Compound  System  Theory  Remark  Result
low-density amorphous InGaZnO₄ (4.75 g/cm³)  Ga atom (bonded to 4 O; 3.99 Å from the defect) at an O vacancy (charge +2; the missing O was bonded to 1 Ga and 2 Zn; nearest metals Ga at 2.5 Å, Zn at 2.8 Å, Zn at 2.9 Å, In at 3.0 Å and Ga at 3.7 Å)  DFT (r2SCAN)  not checked against measurements; a learned potential made the glass; without the cell's charged background, about 0.2 eV higher per unit of positive charge; with the core hole its sign may differ  initial-state gallium 1s core-electron binding energy minus its mean value in the film without defects 0.05 eV; initial-state Ga 1s core-level binding energy shift relative to the same atom in the defect-free structure 0.01 eV
amorphous SiO2 with 4.1 OH per nm²  band of the Si-O stretch of OH bonded to Si (mixed with the motion of the slab's own bonds; 3 modes per cell), 1.5 nm² cell  DFT (PBEsol)  not checked against measurements; one small patch, and a learned potential made the glass; rough, from few k-points  IR intensity per cell summed over both in-plane directions 690 km/mol